DFT-PBEsol gives NiAu5 (P2/m, No. 10) a DOS within ~0.2 eV of EF of 0.477 states/eV per atom.